{"compound": "BN", "space_group": "F-43m", "system": "vacancy of B, charge -3, atom: B with 4 N at 1.46 to 1.62 Å, 2.5 Å from the defect", "method": "HSE06 ΔSCF on r²SCAN geometries", "remark": "such values missed their lab check, which had only other elements", "B 1s core-level shift relative to the perfect crystal [eV]": -2.31}
{"compound": "Si(100)-(2×1) with one OH and one H coadsorbed on each dimer in a non-alternating arrangement along the row", "system": "B atom (bonded to 3 Cl, and to O of the surface) of intact adsorbed BCl3, at a coverage of 0.85/nm²", "method": "r²SCAN ΔSCF on r²SCAN+rVV10 geometries", "remark": "not checked against measurements; at best metastable, as a reacted form is lower", "EB(B 1s) − EB(B 1s of B bonded to 3 Cl in gas-phase BCl3) [eV]": -2.35, "initial-state contribution to the boron 1s chemical shift from boron with 3 bonded chlorine neighbours in BCl3 vapour [eV]": -0.73, "final-state contribution to the B 1s core-level shift relative to B bonded to 3 Cl in gas-phase BCl3 [eV]": -1.62}
{"compound": "alpha-quartz silicon dioxide", "space_group": "P3221, #154", "system": "(Hf_Si–B_Si) defect complex, charge -1, atom: B with 4 O at 1.46 to 1.49 Å, part of the defect", "method": "r²SCAN ΔSCF", "remark": "such values missed their lab check, which had only other elements", "B 1s BE shift referenced to the boron-on-silicon defect with charge -1 [eV]": -0.39, "initial-state B 1s binding-energy shift with respect to the B_Si defect with charge -1 [eV]": -0.23, "final-state relaxation contribution to the B 1s BE shift (reference: B on the Si sublattice at charge -1) [eV]": -0.16}